Compound & Space group & Functional & Longitudinal acoustic velocity (polycrystalline average) [km s⁻¹] & Polycrystalline transverse sound velocity [km s⁻¹] & Elastic Debye temperature θ$_D$ [K] \\
\hline
MgCd$_3$Te$_3$Se & R3m & GGA-PBEsol & 3.383 & 1.615 & 169.8 \\